Simulation summary

When Sr5Ca3Si4 [Pm] is calculated with r²SCAN, the unit cell dimension a is 8.110 Å, the unit-cell parameter b is 4.983 Å and the lattice parameter c is 9.219 Å.
We ran GGA-PBEsol on a neutral He interstitial in LaGe3 [R-3m] (48-atom cell) and found that its near-Fermi-level density of states (DOS, window half-width ≈ 0.4 eV) is 0.480 states/eV per atom.
We ran optPBE-vdW on TaPd6Bi [P4/mmm] and found that its near-Fermi-level density of states (DOS, window half-width ≈ 0.4 eV) is 0.566 states/eV per atom.
We ran HSE on Ag2MnSnBr6 [R-3] and found that its atomic volume is 29 Å^3/atom.
When the (001) surface of RhBi2 [P21/c] (9.3 Å film) is calculated with r²SCAN, the WF is 4.4 eV.
We ran HSE on Cs3Ag3P2 [R-3m] and found that its theoretical widest gap in the density of states around EF is 2.110 eV and its theoretical occupied-unoccupied gap is 2.110 eV.
When C on the N site (next to 3 Mo and 3 W) in WMo2CrN4 [P-6m2] (on 1 of 16 sublattice sites) is calculated with PBEsol+DMFT, the largest screened d-shell local moment in the paramagnetic phase is 0.617 μ_B and the instantaneous d-shell moment (maximum over sites) is 1.995 μ_B.
We ran AM05 on Cs2NaLiGe2F12 [C2] and found that its average electron effective mass is 0.66 m0.
We ran r²SCAN on Nb2Mn3Si [P63/mmc] and found that its bulk modulus B is 168 GPa.
We ran GGA-PBEsol on Ti substituting for Nb in HfNb2Mo3 [P4/mmm] (1 in 8) and found that its energy of substitution is 0.2 eV.
When a (001)-cut slab of Lu2ZrO5 (roughly 11 angstroms thick, using the ordered phase's crystallographic axes, outermost lutetium atoms replaced by scandium) is calculated with r²SCAN, the CBM depth below vacuum is 1.4 eV.
We ran r²SCAN+SOC on a Ti5Rh4Pt(1 0 1) slab [P4/mmm] (film thickness 11.4 Å) and found that its near-Fermi-level density of states (DOS, window half-width ≈ 0.2 eV) is 0.923 states/eV per atom.
We ran rev-vdW-DF2 on a neutral Ta vacancy (next to 2 Mo, 6 Ta and 6 W) in Ta5W5Mo2 [C2/m] (vs. pure elements, 36 atoms/cell) (remark: doubtful: it includes the strain energy of another functional's geometry) and found that its formation energy E_f is 4.4 eV.
When a two-dimensional crystal of HgI2 is calculated with r²SCAN+rVV10, the CBM depth below vacuum is 4.3 eV.
We ran r²SCAN+D3(BJ) on TaV2SnS8 [P2/m] and found that its atomic volume is 20 Å^3/atom.
We ran HSE on Sr5Cu2O8 [I4/mmm] and found that its theoretical widest gap in the density of states around EF is 2.082 eV and its theoretical occupied-unoccupied gap is 2.082 eV.
We ran PET-OMAD-S (machine-learned potential) on SrTiIr [P4/nmm] and found that its atomic volume is 24 Å^3/atom.
We ran r²SCAN on an AgZn2Ga(1 1 0) slab [P4/mmm] (film thickness 7.2 Å) and found that its near-Fermi-level density of states (DOS, window half-width ≈ 0.2 eV) is 0.273 states/eV per atom.
We ran HSEsol on Zr2S3Se [Pmn21] and found that its theoretical lowest direct bandgap is 1.538 eV.
We ran r²SCAN on SrPdSi2Ge [C2] and found that its near-Fermi-level density of states (DOS, window half-width ≈ 0.4 eV) is 0.313 states/eV per atom and its formation energy referenced to the I4mm phases of SrPdSi3 and SrPdGe3 is 12.06 meV/atom.
We ran GGA-PBEsol on Br on the S site in BeCd3S4 [I-42m] (dopant: Br, 25%) (remark: doubtful) and found that its theoretical widest gap in the density of states around EF is 0.264 eV.
When a MnN(1 0 0) slab [I4/m] (film thickness 11.1 Å) is calculated with r²SCAN (remark: doubtful), the near-Fermi-level density of states (DOS, window half-width ≈ 0.2 eV) is 0.416 states/eV per atom, the DOS spin polarization near EF is 11.96 % and the maximum site-projected spin moment is 3.335 μ_B.
When Y3Ag3Al7Ge [P1] (far pair) is calculated with HSE, the near-Fermi-level density of states (DOS, window half-width ≈ 0.4 eV) is 0.327 states/eV per atom.
We ran HSE on neutral Cu in an interstitial position in Cs2SrMgBi2 [P-4m2] (vs. pure elements, 24 atoms/cell) (remark: doubtful: it includes the strain energy of another functional's geometry) and found that its formation energy E_f is 1.5 eV.